DFT results

Q: What does r2SCAN+rVV10//rev-vdW-DF2 give for the reaction H2* → 2 H* on Mo(110) precovered with 4.5 N(CH3)2 per nm² (1.12 nm² cell) (remark: not checked against measurements; it may split as it lands)?
A: The reaction energy with each species adsorbed separately is -1.62 eV.

Q: What does RPBE//rev-vdW-DF2 give for cyclo[C(CHCH)CHCHCHCHCH]_ad + O_ad → cyclo[C(CHCH)CCHCHCHCH]_ad + OH_ad on the (101̄5) surface of Ru (remark: not checked against measurements)?
A: The reaction energy with each species adsorbed separately is 0.54 eV.